DFT results

amorphous InGaZnO4 of low density (5.24 g/cm³), O atom (bonded to 1 In and 2 Zn; 3.01 Å from the defect) at an O vacancy (charge +2; the missing O was bonded to 2 Ga and 1 Zn; nearest metals Ga at 1.8 Å, Ga at 2.0 Å, Zn at 2.3 Å, Zn at 3.0 Å and Zn at 3.7 Å) / LAK on r2SCAN geometries (remark: such values missed their lab check; a learned potential made the glass; includes a lasting rearrangement of the glass) / C_Q (e²qQ/h) of ¹⁷O 3.33 MHz